First-principles data

With DFT-HSE06, we obtain for the (010) surface of Fe5Si (Cmmm) (11.8 Å film) a DOS within ~0.2 eV of E<sub>F</sub> of 0.352 states/eV per atom, a near-E<sub>F</sub> spin polarization of -36.70 % and a largest on-site spin moment of 3.118 Bohr magnetons.
With DFT (LDA), we obtain for the tetragonal BaZn<sub>3</sub>Ga (100) surface (I4mm) (9.0 Å thick film) (remark: doubtful) a DOS within ~0.2 eV of E<sub>F</sub> of 0.604 states/eV per atom.
Calculations on a (100)-oriented film of HfTi<sub>2</sub>O (thickness: approx. 9 Å, indexing: ordered cell, substitution: Mo for outermost Ti) with DFT-r2SCAN yield a DOS within ~0.2 eV of E<sub>F</sub> of 0.640 states/eV per atom.
With DFT-HSE06, we obtain for a (010) film of IrGa2O6 (about 10 Å thick (on the ordered crystal's own axes)) a DOS within ~0.2 eV of E<sub>F</sub> of 0.246 states/eV per atom.
With DFT-PBEsol, we obtain for the tetragonal Sc<sub>4</sub>WRu<sub>5</sub> (101) surface (P4/mmm) (12.3 Å thick film) a DOS within ~0.2 eV of E<sub>F</sub> of 0.733 states/eV per atom.
Calculations on the trigonal Sc<sub>3</sub>Ir<sub>2</sub>Co (10-10) surface (P-3m1) (11.6 Å thick film) with DFT-HSE06 yield a DOS within ~0.2 eV of E<sub>F</sub> of 0.321 states/eV per atom, a near-E<sub>F</sub> spin polarization of -7.52 % and a largest on-site spin moment of 1.686 Bohr magnetons.
Calculations on a (010) film of V3W3Cr2 (about 8 Å thick ({110} on the underlying tetragonal axes), with Ta for the outermost V) with HSE12s (remark: doubtful) yield a DOS within ~0.2 eV of E<sub>F</sub> of 0.611 states/eV per atom.
Calculations on the (001) surface of Pt4In (Imma) (20.8 Å film) with DFT-HSE06 yield a DOS within ~0.2 eV of E<sub>F</sub> of 0.495 states/eV per atom.